Calculated properties

[GGA-PBEsol] CuHg2InS3Te (No. 1) (remark: doubtful: the gap is so narrow that the bands may be crossed or inverted): computed band gap = 0.02 eV
[vdW-DF3-opt1] wolframite InO4Ta (No. 13), (001)-plane biaxial strain: -0.5%: computed band gap = 3.65 eV